Crystal & Symmetry & Case & Method & Ionization energy [eV] \\
\hline
magnesium tin antimonide MgSnSb$_{2}$ & I-42d & (110) facet, 4.6 Å thick layer & DFT (r2SCAN) & 5.32 \\